{"compound": "L10 AuCu", "space_group": "P4/mmm", "system": "at 1.5 GPa", "method": "PBE", "resistivity times mean free path, ρλ (along c) [10⁻¹⁶ Ω m²]": 9.074}
{"compound": "NiAs-type chromium monoantimonide", "space_group": "P6₃/mmc", "system": "spins alternating (0001) planes", "method": "PBEsol", "resistivity times mean free path, ρλ (along c) [10⁻¹⁶ Ω m²]": 40.41, "energy relative to the ferromagnetic start [meV per Cr atom]": -123.3}
{"compound": "trigonal TaZr₂C₂N", "space_group": "P3m1", "system": "on the lattice of HfZr2C2N", "method": "PBEsol", "resistivity times mean free path, ρλ (along c) [10⁻¹⁶ Ω m²]": 14.64}
{"compound": "tetragonal Ti₂NbRu₃", "space_group": "P4/mmm", "method": "PBEsol", "resistivity times mean free path, ρλ (along c) [10⁻¹⁶ Ω m²]": 24.96}
{"compound": "rhombohedral elemental antimony", "space_group": "R3̄m", "system": "at 6 GPa", "method": "PBE", "remark": "doubtful: the k-mesh, or the interpolation on it, may be too coarse", "resistivity times mean free path, ρλ (along c) [10⁻¹⁶ Ω m²]": 73.83, "mean Fermi velocity [10⁵ m/s]": 6.853}
{"compound": "NiRu", "space_group": "R-3m", "method": "PBEsol", "resistivity times mean free path, ρλ (along c) [10⁻¹⁶ Ω m²]": 4.911}
{"compound": "hcp metallic silver", "system": "started as hcp", "method": "PBEsol", "resistivity times mean free path, ρλ (along c) [10⁻¹⁶ Ω m²]": 8.664, "energy relative to the P63/mmc structure [meV/atom]": 1.56}
{"compound": "trigonal HfZr₂C₃", "space_group": "P3̄m1", "method": "PBE", "resistivity times mean free path, ρλ (along c) [10⁻¹⁶ Ω m²]": 29.77}
{"compound": "hexagonal Ru₂Co", "space_group": "P6̄2m", "method": "PBEsol", "resistivity times mean free path, ρλ (along c) [10⁻¹⁶ Ω m²]": 5.613}
{"compound": "rhombohedral Ni₂AgAl₂", "space_group": "R3̄m", "method": "PBEsol", "resistivity times mean free path, ρλ (along c) [10⁻¹⁶ Ω m²]": 13.64}
{"compound": "tetragonal Cu₂TlSe₂", "space_group": "I4/mmm", "method": "PBEsol", "resistivity times mean free path, ρλ (along c) [10⁻¹⁶ Ω m²]": 45.30}
{"compound": "trigonal Si₅C", "space_group": "P3m1", "method": "PBEsol", "resistivity times mean free path, ρλ (along c) [10⁻¹⁶ Ω m²]": 91.79}
{"compound": "CoCuMo2", "space_group": "P4/mmm", "system": "on the lattice of CoCuAl2", "method": "PBEsol", "resistivity times mean free path, ρλ (along c) [10⁻¹⁶ Ω m²]": 8.601}
{"compound": "AuCuInBi", "space_group": "P3m1", "method": "PBEsol", "resistivity times mean free path, ρλ (along c) [10⁻¹⁶ Ω m²]": 14.09}
{"compound": "hexagonal tungsten monocarbide", "system": "at 8 GPa", "method": "PBEsol", "resistivity times mean free path, ρλ (along c) [10⁻¹⁶ Ω m²]": 26.13}
{"compound": "Hf2VCN2", "space_group": "P3m1", "system": "on the lattice of Ti2VCN2", "method": "PBE", "resistivity times mean free path, ρλ (along c) [10⁻¹⁶ Ω m²]": 11.66}
{"compound": "rhombohedral PtCu₂Ga₂", "space_group": "R3m", "method": "PBE", "resistivity times mean free path, ρλ (along c) [10⁻¹⁶ Ω m²]": 18.19}
{"compound": "L11 CuPt", "method": "PBEsol", "resistivity times mean free path, ρλ (along c) [10⁻¹⁶ Ω m²]": 15.09}
{"compound": "tetragonal BaRu₂P₂", "space_group": "I4/mmm", "system": "on the lattice of BaFe2P2", "method": "PBEsol", "resistivity times mean free path, ρλ (along c) [10⁻¹⁶ Ω m²]": 44.45}
{"compound": "rhombohedral TiAl₄", "space_group": "R3̄m", "system": "on the lattice of CoAl4", "method": "PBE", "resistivity times mean free path, ρλ (along c) [10⁻¹⁶ Ω m²]": 20.18}
{"compound": "tetragonal SrPd₂Ge₂", "space_group": "I4/mmm", "system": "on the lattice of SrNi2Ge2", "method": "PBEsol", "resistivity times mean free path, ρλ (along c) [10⁻¹⁶ Ω m²]": 12.48}
{"compound": "hcp zinc metal", "method": "PBE", "resistivity times mean free path, ρλ (along c) [10⁻¹⁶ Ω m²]": 7.344}
{"compound": "tetragonal LaFe₂Si₂", "space_group": "I4/mmm", "method": "PBE", "resistivity times mean free path, ρλ (along c) [10⁻¹⁶ Ω m²]": 9.118}
{"compound": "tetragonal YRu₂P₂", "space_group": "I4/mmm", "method": "PBE", "resistivity times mean free path, ρλ (along c) [10⁻¹⁶ Ω m²]": 11.71}